Simulation summary

| Formula | System | Method | Remark | ΔBE(Sr 3d5/2) vs. the substrate peak [eV] |
|---|---|---|---|---|
| bare tetragonal SrTiO3(001), SrO-ended | surface Sr atom (bonded to 8 O; 0.2 Å below the surface's top heavy atom; one of 8 alike) | HSE06 ΔSCF on r2SCAN+rVV10 geometries | its lab check passed, but had no case like this; the real surface's full reconstruction is left out | 0.89 |